DFT results

Compound, Symmetry, Method, Highest polar longitudinal frequency [cm-1]
Lu2TiO5, Pnma, DFT-r2SCAN, 806
SrCaCuF₆, P3̄1c, r2SCAN and HSE06, 483
LaMnSbO, P4/nmm, r2SCAN and HSE06, 501
RbGeIO₆, P312, DFT-r2SCAN, 746
MnSn₂SbO₈, Cmmm, r2SCAN+U and PBEsol+U, 762
Pb2Bi2Se5, P-3m1, r2SCAN and r2SCAN+rVV10, 172
Na₂SnTeO₆, P2₁/c, DFT-r2SCAN, 814
PtScF₆, P1̄, r2SCAN and HSE06, 667